## K2PbSnBr6 (P4/mmm), at 2 GPa
GGA-PBE results
hole effective mass (harmonic mean over directions): 0.062 m0